Computed values

## Nb4C3N2 [C2/m, No. 12]
DFT-LDA results
remark: doubtful: it includes the strain energy of another functional's geometry
ΔH_mix relative to Nb4N5 (I4/m) and Nb4C5 (I4/m): 15.65 meV/atom